Calculated properties

V2GaC (P63/mmc), (11-20) surface, 7.3 Å film / DFT-r2SCAN / electronic density of states near the Fermi level (within about 0.2 eV): 0.588 states/eV per atom
intermetallic Rh₄CuNiAl₆ (C2/m) / DFT-HSE06 / ΔH_mix relative to Rh₂CuAl₃ (Cmmm) and Rh₂NiAl₃ (Cmmm): 1.477 meV atom⁻¹
intermetallic MgZrPdCu (F4̄3m) / DFT-PBEsol / electronic density of states near the Fermi level (within about 0.2 eV): 0.800 states/eV per atom / average Fermi velocity: 3.894 10⁵ m/s / isotropic shear modulus μ (Hill approximation): 40.94 GPa / isotropic Young's modulus in the Voigt–Reuss–Hill (VRH) scheme: 110.5 GPa / elastic stiffness constant C11: 159.7 GPa / elastic stiffness constant C12: 104.0 GPa
zirconium sulfide Zr₃S₂ (Fmmm) / DFT-r2SCAN / lattice parameter along the a axis: 5.046 angstrom / cell parameter along the b axis: 5.048 angstrom / c-axis length: 15.28 angstrom / D_calc: 5.764 g/cm3 / average nearest-neighbour interatomic distance: 2.640 angstrom / mean S–neighbor distance (5 nearest neighbors): 2.641 angstrom
intermetallic AgCu (P4mm), Li_Ag (site 2 of 5), on 1 of 20 sublattice sites / PET-OMat-S (machine-learned potential) / substitution energy E_sub: -0.53 eV
rhodium silicide Rh₂Si (Pnma), Al_Si, on 1 of 8 sublattice sites / DFT-PBEsol / electronic density of states near the Fermi level (within about 0.4 eV): 0.655 states/eV per atom
Ta3TiVC5 (I4mm), neutral Ta vacancy (site 3 of 3), 50-atom cell / DFT-r2SCAN / electronic density of states near the Fermi level (within about 0.4 eV): 0.311 states/eV per atom
lead tin sulfide PbSn₂S₃ (P3̄m1) / PET-MAD-S 1.6 (machine-learned potential) / V/N: 25.5 A^3/atom
intermetallic Ba₃Zn₁₁ (Immm) / DFT-HSE06 / computed band gap: 0.00 eV
platinum zinc silicide Pt₂ZnSi₂ (C2/m), (110)-oriented surface, 12.4 Å thick film / PET-OMat-S (machine-learned potential) / surface formation energy: 1.18 J/m²
intermetallic Ba₂Ag (Pnma) / DFT-r2SCAN / V/N: 47.3 A^3/atom
Nb₂CN (Imm2), (100)-oriented surface, 7.4 Å thick film / DFT-r2SCAN / surface formation energy: 2.87 J/m²
FePdNi (I4mm), neutral Ni-on-Fe antisite, 27-atom cell, from the pure elements / DFT-r2SCAN / E_f: -0.06 eV
CaCo4P2 (P42/mnm) / DFT-HSE06 / electronic density of states near the Fermi level (within about 0.4 eV): 0.431 states/eV per atom
intermetallic Ba₂AgZn₃ (Fmmm) / DFT-HSE06 / electronic density of states near the Fermi level (within about 0.4 eV): 0.616 states/eV per atom
intermetallic CrAu₈Ag₂ (P1̄), (001)-oriented surface, 7.6 Å thick film / DFT-r2SCAN (remark: not the ground state) / surface formation energy: 1.12 J/m²
ruthenium silicide Ru₅Si₃ (Pbam) / BLYP / electronic density of states near the Fermi level (within about 0.4 eV): 0.790 states/eV per atom
zirconium niobium selenide Zr₃NbSe₈ (R3̄m), atomically thin sheet, 2L / rev-vdW-DF2 / work function Φ: 5.36 eV
InGaSTe (R3m), atomically thin sheet, 2L / r²SCAN+D3(BJ)-ATM+SOC / average electron effective mass: 0.19 m₀
intermetallic Ni₄Pt₄Cu (I4/mmm) / SOGGA / electronic density of states near the Fermi level (within about 0.4 eV): 1.503 states/eV per atom / spin polarization near E_F: -42.15 % / largest atomic spin magnetic moment: 0.677 μ_B
intermetallic InSn₂ (I4/mmm), (001)-oriented surface, 7.4 Å thick film / TM / surface formation energy: 0.60 J/m²
intermetallic Nb₃Ru (Fm3̄m), Mo_Nb (next to 8 Nb), on 1 of 24 sublattice sites / DFT-r2SCAN / lattice parameter along the a axis: 6.424 angstrom / ⟨d⟩ from the doped site to its 8 NNs: 2.764 angstrom / per-atom volume change ΔV/V_0: -0.314 %
Cs2GeCl4Br2 (I4/mmm), (100) surface, 11.1 Å film / AM05 / surface formation energy: 0.12 J/m²
ThPtIn (P-62m) / DFT-HSE06 / electronic density of states near the Fermi level (within about 0.4 eV): 0.366 states/eV per atom
magnesium rhodium platinum boride MgRh₂PtB (P4/mmm) / DFT-r2SCAN / electronic density of states near the Fermi level (within about 0.4 eV): 0.600 states/eV per atom
In2TiF6 (C2/m), O substituting for F (site 1 of 2), 1 in 18 / DFT-r2SCAN / computed maximum gap around the Fermi energy: 0.923 eV / computed occupied-unoccupied gap: 0.480 eV
Hf2NiCu3Al2 (P3m1), (11-20) surface, 8.3 Å film / DFT-HSE06 (remark: doubtful: it includes the strain energy of another functional's geometry) / surface formation energy: 2.09 J/m²
Y6RhTe2 (P31m), Cl substituting for Te, 1 in 6 / PET-OMat-S (machine-learned potential) / substitution energy E_sub: 0.75 eV
Sr2AsI (R-3m), (11-20) surface, 13.7 Å film / DFT-HSE06 / E_vac − E_VBM: 3.85 eV
intermetallic Ca₅PdAg₄ (P4/mmm), (110)-oriented surface, 10.2 Å thick film / PET-OMAD-S (machine-learned potential) / surface formation energy: 0.59 J/m²
B2 LaAg, (110)-oriented surface, 10.6 Å thick film / DFT-HSE06 / work function Φ: 2.86 eV
inverse spinel NiCo₂O₄ (Imma), neutral Co_Ni, 28-atom supercell / DFT-r2SCAN / electronic density of states near the Fermi level (within about 0.4 eV): 0.386 states/eV per atom / spin polarization near E_F: 15.72 % / net spin magnetisation per cell: 15.02 μ_B / largest atomic spin magnetic moment: 2.412 μ_B